Calculated properties

formula; space group; case; functional; remark; result
Al2Y; Fd-3m, cubic; chemical (antisite) disorder, degree of long-range order η = 0.01, 1 for perfect order, 0 for a random alloy; r2SCAN on PBEsol geometries; "the lattice partly rebuilt itself on relaxing; a cell changed shape, which a film might not allow"; "rough share of the projected density of states at the Fermi level (on Y) 80 %; rough share of the projected density of states at the Fermi level (on Al) 20 %"
WC; P-6m2; randomly placed C vacancies, 2.9 per 100 lattice sites, or 6% of the C sites; r2SCAN on PBEsol geometries; -; "rough share of the projected density of states at the Fermi level (on W) 96 %; rough share of the projected density of states at the Fermi level (on C) 4 %"
Al3Ta; I4/mmm, tetragonal; random distribution of tantalum vacancies, D0₂₂ structure, 6.2 defects per 100 lattice sites, i.e. 25% of the Ta sublattice; r2SCAN on PBEsol geometries; -; "rough share of the projected density of states at the Fermi level (on Ta) 72 %; rough share of the projected density of states at the Fermi level (on Al) 28 %"
amorphous solid Ir65Al35; -; liquid-quenched; r2SCAN on PBEsol geometries; a learned potential made the glass; "rough share of the projected density of states at the Fermi level (on Ir) 98 %; rough share of the projected density of states at the Fermi level (on Al) 2 %"
Mo3Si; Pm-3n, cubic; random distribution of silicon vacancies, 6.2 defects per 100 lattice sites, i.e. 25% of the Si sublattice; r2SCAN on PBEsol geometries; -; "rough share of the projected density of states at the Fermi level (on Si) 2 %; rough share of the projected density of states at the Fermi level (on Mo) 98 %"
IrAl; Pm-3m, cubic; randomly distributed O interstitials, concentration of 2.8 per 100 host sites; r2SCAN on PBEsol geometries; -; "rough share of the projected density of states at the Fermi level (on Ir) 98 %; rough share of the projected density of states at the Fermi level (on Al) 2 %; rough share of the projected density of states at the Fermi level (on O) 1 %"
TiAl; P4/mmm; randomly placed Ti vacancies, 11.8 per 100 lattice sites, or 24% of the Ti sites; r2SCAN on PBEsol geometries; "the lattice partly rebuilt itself on relaxing; a cell changed shape, which a film might not allow; not fully relaxed"; "rough share of the projected density of states at the Fermi level (on Ti) 96 %; rough share of the projected density of states at the Fermi level (on Al) 4 %"
Ni2Si; Pnma, orthorhombic; random distribution of silicon vacancies, 6.2 defects per 100 lattice sites, i.e. 19% of the Si sublattice; r2SCAN on PBEsol geometries; -; "rough share of the projected density of states at the Fermi level (on Si) 5 %; rough share of the projected density of states at the Fermi level (on Ni) 95 %"
Pd2Si; P-62m, hexagonal; random distribution of silicon vacancies, 12.2 defects per 100 lattice sites, i.e. 37% of the Si sublattice; r2SCAN on PBEsol geometries; "the lattice partly rebuilt itself on relaxing; a cell changed shape, which a film might not allow"; "rough share of the projected density of states at the Fermi level (on Si) 7 %; rough share of the projected density of states at the Fermi level (on Pd) 93 %"
TiSi2; Fddd, orthorhombic; chemical (antisite) disorder, degree of long-range order η = 0.89, 1 for perfect order, 0 for a random alloy; r2SCAN on PBEsol geometries; -; "rough share of the projected density of states at the Fermi level (on Ti) 81 %; rough share of the projected density of states at the Fermi level (on Si) 19 %"
amorphous solid Ta36Si24N40; -; liquid-quenched; r2SCAN on PBEsol geometries; a learned potential made the glass; "rough share of the projected density of states at the Fermi level (on Ta) 81 %; rough share of the projected density of states at the Fermi level (on Si) 8 %; rough share of the projected density of states at the Fermi level (on N) 11 %"
MoSi2; I4/mmm, tetragonal; randomly distributed substitutional P on Si sites, 12.2 defects per 100 lattice sites, i.e. 18% of the Si sublattice; r2SCAN on PBEsol geometries; -; "rough share of the projected density of states at the Fermi level (on Mo) 72 %; rough share of the projected density of states at the Fermi level (on Si) 20 %; rough share of the projected density of states at the Fermi level (on P) 8 %"
amorphous solid ScSi; -; liquid-quenched; r2SCAN on PBEsol geometries; a learned potential made the glass; "rough share of the projected density of states at the Fermi level (on Sc) 88 %; rough share of the projected density of states at the Fermi level (on Si) 12 %"
NiSi; Pnma, orthorhombic; random distribution of silicon vacancies, 3.1 defects per 100 lattice sites, i.e. 6% of the Si sublattice; r2SCAN on PBEsol geometries; a cell changed shape, which a film might not allow; "rough share of the projected density of states at the Fermi level (on Ni) 83 %; rough share of the projected density of states at the Fermi level (on Si) 17 %"
Ti; P63/mmc, hexagonal; randomly distributed B interstitials, concentration of 3.1 per 100 host sites; r2SCAN on PBEsol geometries; -; "rough share of the projected density of states at the Fermi level (on Ti) 100 %; rough share of the projected density of states at the Fermi level (on B) 0.0 %"
TaSi2; P6222, hexagonal; random distribution of silicon vacancies, 3.2 defects per 100 lattice sites, i.e. 5% of the Si sublattice; r2SCAN on PBEsol geometries; -; "rough share of the projected density of states at the Fermi level (on Ta) 84 %; rough share of the projected density of states at the Fermi level (on Si) 16 %"